SiI$_2$N(CH$_3$)$_2$_ad → N(CH$_3$)$_2$_ad + SiI$_2$_ad on ZrSi$_2$(021) (Si-term., c < a < b) / r²SCAN+rVV10//rev-vdW-DF2 (remark: not checked against measurements) / reaction energy with each species adsorbed separately -0.63 eV
oxidation of the Al–Sb bond in the AlSb cluster model AlCl2(H2O)-SbH2 by H2O2 in aqueous solution, with 3 extra water molecules treated explicitly, 1 mol L⁻¹ etchant, oxidation via a multistep mechanism / ωB97M-V/SMD//B3LYP-D4 (remark: this method missed its lab check; includes the metal's uptake of water; the metal may hold too few waters) / relative Gibbs energy of the pre-reactive complex (25 °C, separated reactants as zero) 2.9 kJ mol⁻¹ / relative Gibbs energy of TS1 (Al-O formation, 25 °C, separated reactants taken as zero) 17.0 kJ mol⁻¹ / ΔG(INT) relative to isolated reactants (bond unbroken, new metal-bound group other than H₂O, T = 25 °C) 10.4 kJ mol⁻¹ / Gibbs free energy of TS2 (Sb–O bond formation, Al–Sb and O–O bond cleavage, H transfer) relative to the separated reactants at 25 °C 44.1 kJ mol⁻¹ / Gibbs free energy change from the separated reactants to the product complex at 25 °C -437.6 kJ mol⁻¹
α-In$_2$Se$_3$-type Ga$_2$S$_2$Se monolayer ordered S-Ga-Se-Ga-S upward, octahedrally coordinated cations with a centred middle anion (AbCaB), lattice of the polar phase / DFT (r2SCAN) (remark: not checked against measurements) / energy difference ΔE with respect to the polar phase 365.54 meV per 5-atom cell
clean Ir(111) surface, surface Ir atom (bonded to 9 Ir, and to C of the adsorbate; 0.2 Å above the adsorbate-free surface's top heavy atom; one of 3 alike) beside intact adsorbed Co(CO)3(NO), at a coverage of 0.98/nm² / RPBE ΔSCF on r²SCAN+rVV10 geometries (remark: its lab check passed, but had no case like this; at best metastable, as a reacted form is lower) / Ir 4f7/2 core-level binding energy relative to E$_F$ (calibrated against one experimental peak) 60.85 eV / Ir 4f7/2 core-level shift with respect to the substrate line 0.04 eV
ZrO$_2$ on Si(001) with an interfacial SiO$_2$ layer, O atom (bonded to 2 Si at 1.62 to 1.69 Å with an angle of 140°; 3.4 Å from the defect's centre; 1.0 Å into the amorphous SiO2 from the Si/SiO2 interface at the channel's upper face) at a Si dangling bond (backed by three Si) (charge -1; 0.2 Å into the Si from the Si/SiO2 interface at the channel's upper face) in a stack / HSE06 ΔSCF (remark: atoms' shifts narrowly missed their lab check; one small model of the interface) / ΔE$_B$(O 1s) relative to the average inside the defect-free amorphous SiO$_2$ on the upper channel surface -1.18 eV
α-quartz silica, oxygen-site sulfur paired with silicon-site tin, charge +3, spin 1/2, about C1 symmetry, nucleus: S with 2 O at 1.55 Å, part of the defect and with the most spin / r²SCAN on HSE06 geometries (remark: the isotropic part lacks core polarization) / ³³S Fermi contact hyperfine coupling 83.5 MHz / dipolar part T of the ³³S hyperfine tensor (A∥ = A$_{iso}$ + 2T) 80.5 MHz
dicobalt silicide (Co$_2$Si) [No. 62], randomly distributed Si_Co substitutional defects, defect concentration 9% on the Co sublattice, 6.2 per 100 sites overall, FM starting configuration / r²SCAN on PBEsol geometries (remark: any ferromagnetism of this host is weak, and may not be real; this functional tends to overestimate metals' moments) / magnetic moment magnitude averaged over atoms 0.36 μB / largest local magnetic moment magnitude 1.16 μB
amorphous mixed oxide of indium, gallium and zinc in the atomic proportions 5:1:6, O atom (neighbours Zn at 2.00 Å (which has 4 O), Zn at 2.06 Å (5 O), Zn at 2.06 Å (4 O), In at 2.14 Å (5 O); 3.92 Å from the defect) at an O vacancy holding one H (charge +1; as H on metal; the missing O was bonded to 1 In and 2 Zn; nearest metals Zn at 1.9 Å, Zn at 2.0 Å, In at 2.3 Å, Zn at 2.8 Å and Zn at 3.1 Å) / HSE06 on r²SCAN geometries (remark: such values missed their lab check; a learned potential made the glass; includes a lasting rearrangement of the glass) / NQCC C_Q for ¹⁷O 3.90 MHz / quadrupolar asymmetry parameter η$_Q$ 0.78
the gas-phase ligand exchange RhCl(PF3)2 + SiH2I2 → RhI(PF3)2 + SiH2ClI / transition-state theory with Eckart tunneling on PW6B95-D3(BJ)//ωB97X-D3(BJ) (remark: not checked against measurements; overstated, as the saddle lies below the reactants) / decadic logarithm of the reaction rate constant in cm³ per molecule per second at 100 °C in the high-pressure limit -9.7 / decadic logarithm of the reaction rate constant in cm³ per molecule per second at 200 °C in the high-pressure limit -9.9 / decadic logarithm of the reaction rate constant in cm³ per molecule per second at 300 °C in the high-pressure limit -10.8 / decadic logarithm of the reaction rate constant in cm³ per molecule per second at 400 °C in the high-pressure limit -11.5
a-ZnSnO$_3$, reaction Zn-O + H2 → Zn-H + H-O of one molecule with one Zn-O bond, at a representative 2.07 Å Zn–O bond, attacked Zn coordinated by 4 O, leaving O by 3 Zn and 1 Sn at 80°, 109° and 125° to the bond / r²SCAN+rVV10 (remark: this method missed its lab check on reaction energies; a learned potential made the glass; other bonds change too; the search is unsure in glasses with a metal; reducing the cations instead may be far more favourable; the energy may include a settling of the glass) / ΔG of reaction at 25 °C, 1 bar per gas 2.07 eV / ΔG of reaction at 400 °C, 1 bar per gas 2.55 eV / ΔG of reaction at 900 °C, 1 bar per gas 3.20 eV
trinickel silicide (Ni$_3$Si) [No. 221], nickel-site lanthanum / DFT (r2SCAN) / QTAIM atomic charge q(La) 0.89 e / La site moment, m(La) 0 μB / relaxation volume 22.8 Å³ / minimum La-Ni distance 2.59 Å / minimum La-Si distance 2.81 Å
amorphous Ga-Zn oxide (Ga:Zn = 1:1), Zn atom (bonded to 4 O; 3.89 Å from the defect) at interstitial H (charge -1; as H on metal; nearest metals Zn at 1.6 Å, Zn at 1.8 Å, Ga at 3.1 Å, Ga at 3.2 Å and Zn at 3.3 Å) / DFT (r2SCAN) (remark: not checked against measurements; a learned potential made the glass; usually not the lowest form at this charge; without the cell's charged background, about 0.2 eV higher per unit of positive charge; with the core hole its sign may differ) / initial-state ΔBE(Zn 1s) vs. the Zn mean in the defect-free film 0.38 eV / initial-state Zn 1s core-level binding energy shift relative to the same atom in the defect-free structure 0.01 eV
niobium phosphide (NbP) [No. 109], unsupported 1.09-nm-thick nanosheet with (112) faces, made, [11$\bar{1}$] transport at 300 K, asymmetrically terminated film of 10 atomic planes, Nb-terminated top side decorated with ordered O adatoms at an areal density of 3.4 nm⁻² / DFT (r2SCAN) (remark: not checked against measurements) / Sharvin conductance per width G$_{Sh}$/W at a Fermi-level offset of -0.2 eV 1.97 G₀/nm / Sharvin conductance per width G$_{Sh}$/W at a Fermi-level offset of -0.1 eV 2.20 G₀/nm / Sharvin conductance per width G$_{Sh}$/W at a Fermi-level offset of +0.1 eV 1.94 G₀/nm / Sharvin conductance per width G$_{Sh}$/W at a Fermi-level offset of +0.2 eV 2.63 G₀/nm
Zr$_4$Al$_3$ intermetallic [No. 191], oxygen at an interstitial site paired with a zirconium vacancy, Zr vacancy at Wyckoff 2e / DFT (PBEsol) (remark: not checked against measurements; a lower pair with a displaced host atom isn't counted) / E$_f$ − E$_f$,min for O sites, Zr-rich limit bounded by zero native defect formation energy 2.37 eV / E$_f$ − E$_f$,min for O sites, Al-rich limit bounded by zero native defect formation energy 1.18 eV / ΔE$_f$ relative to the most stable O site (midpoint chemical potentials) 1.78 eV
Ga_Hf defect near the interface between amorphous HfO$_2$ and the amorphous InGaZn$_4$O$_7$ beneath it, 6.0 Å from interface 2 in a-HfO$_2$, coordinated by 6 O / TASK (remark: one site in one model; involves a charge at which the stack's own anions bond to each other; not converged with the cell's size; the same calculation in HSE06 missed its lab check) / Hubbard U of the defect level, U_eff, with q = +2 as the middle charge state 0.20 eV
ordered Mg$_{0.25}$Zn$_{0.75}$Se [No. 215], zinc-site iron, ordered alloy / r²SCAN with HSE06 band edges (remark: this method missed its lab check on levels) / zero-phonon line energy E$_{ZPL}$ for capture of an electron by the defect with charge +1 1.75 eV / lattice relaxation energy for electron capture by the +1 charge state 0.30 eV / mean phonon energy of the q → q − 1 electron-capture transition with q = +1 24 meV / S (Huang–Rhys, lower bound) for e⁻ capture at q = +1 12.4 / classical ΔE$_b$ for nonradiative electron capture at charge +1 1.79 eV / PL band width W(300 K) for electron capture by the +1 state 0.30 eV